We ran HSE06 on CuPS3 (#148) and found that its maximum absolute site-projected moment within Cu spheres is 0.50 Bohr magnetons and its maximum absolute site-projected moment within S spheres is 0.19 Bohr magnetons.
We ran HSE06 on Bi5Ge2O12 (#12) and found that its maximum absolute site-projected moment within O spheres is 0.15 Bohr magnetons and its maximum absolute site-projected moment within Bi spheres is 0.11 Bohr magnetons.
We ran HSE06 on Ca3Ce2PaN6 (#12) and found that its maximum absolute site-projected moment within Ce spheres is 0.89 Bohr magnetons.
We ran HSE06 on Cs3NaV2Cl9 (C2/m) and found that its maximum absolute site-projected moment within V spheres is 2.37 Bohr magnetons.
When KCu4F8 (C2/m) is calculated with HSE06, the maximum absolute site-projected moment within Cu spheres is 0.67 Bohr magnetons.
We ran HSE06 on Cs2Hg2NiBr8 (#12) and found that its maximum absolute site-projected moment within Ni spheres is 1.67 Bohr magnetons.
When Rh2AsO6 (#136) is calculated with HSE06, the maximum absolute site-projected moment within Rh spheres is 0.46 Bohr magnetons.
We ran HSE06 on K2N2F (#12) and found that its maximum absolute site-projected moment within N spheres is 0.15 Bohr magnetons.
When MnAsF2 (#11) is calculated with HSE06, the maximum absolute site-projected moment within Mn spheres is 4.27 Bohr magnetons and the maximum absolute site-projected moment within As spheres is 0.16 Bohr magnetons.
We ran HSE06 on AgNi6S8 (#148) and found that its maximum absolute site-projected moment within Ni spheres is 0.78 Bohr magnetons.
We ran HSE06 on KCuVCl5 (C2/c) and found that its maximum absolute site-projected moment within V spheres is 1.78 Bohr magnetons.
When Li2Cu2PaTe4 (#12) is calculated with HSE06, the maximum absolute site-projected moment within Pa spheres is 0.99 Bohr magnetons.
When K2NaMgF6 (Fm-3m) is calculated with HSE06, the maximum absolute site-projected moment within F spheres is 0.17 Bohr magnetons.
We ran HSE06 on InGeIrO6 (P-31c) and found that its maximum absolute site-projected moment within Ir spheres is 0.88 Bohr magnetons and its maximum absolute site-projected moment within O spheres is 0.15 Bohr magnetons.
We ran HSE06 on KPdF6 (#166) and found that its maximum absolute site-projected moment within Pd spheres is 0.49 Bohr magnetons.